{"formula": "VS2N3Cl2", "sg": "P-1", "case": "P_{N} (next to 1 S and 1 V), with 16.7% phosphorus", "xc": "r2SCAN+D3(BJ)", "remark": "doubtful: differences from other cells or methods may come from unequal k-meshes, smearings or other settings", "max. atomic spin moment ms [μ_B]": 0.873}
{"formula": "ordered Rb0.5K0.5IO3", "sg": "Pm", "case": "neutral H_{i}, 30 atoms per supercell", "xc": "GGA-PBEsol", "remark": "doubtful: two programs disagree under PBEsol", "max. atomic spin moment ms [μ_B]": 0.674}
{"formula": "MnBiSe2Br", "case": "(001) film, about 13 Å thick, with Sb for the outermost Bi", "xc": "HSE", "max. atomic spin moment ms [μ_B]": 4.543}
{"formula": "Nb2TiVO8(100) surface", "sg": "Imm2", "case": "10.0 Å thick film", "xc": "HSE", "remark": "doubtful: a label or description may not fit the structure that was computed", "max. atomic spin moment ms [μ_B]": 2.093}
{"formula": "Sm6O6TeS2", "sg": "P-31m", "xc": "r²SCAN", "max. atomic spin moment ms [μ_B]": 4.885}
{"formula": "Fe8N", "case": "(101) film, about 8 Å thick, with Mn for the outermost Fe", "xc": "GGA-PBEsol", "remark": "doubtful: the result may have an error that comes from the set-up or the analysis", "max. atomic spin moment ms [μ_B]": 2.804}
{"formula": "Ac2CoSnO6", "sg": "C2/m", "xc": "SOGGA", "remark": "not the ground state", "max. atomic spin moment ms [μ_B]": 2.532}
{"formula": "Ba2UCoO6", "sg": "Fm-3m", "xc": "HSE", "max. atomic spin moment ms [μ_B]": 2.645}
{"formula": "GaP", "case": "Se_{Ga}, with 3.7% selenium", "xc": "HSE12", "max. atomic spin moment ms [μ_B]": 0.155}
{"formula": "BiMnSe3(010) surface", "sg": "P21/m", "case": "3.6 Å thick film", "xc": "HISS", "max. atomic spin moment ms [μ_B]": 4.071}
{"formula": "CaCr2O6", "sg": "C2/m", "xc": "PBEsol+SOC", "max. atomic spin moment ms [μ_B]": 0.976, "largest orbital moment magnitude on any atom [μ_B]": 0.020}
{"formula": "LaMoO4(010) surface", "sg": "C2/c", "case": "17.2 Å thick film", "xc": "HSE", "max. atomic spin moment ms [μ_B]": 1.180}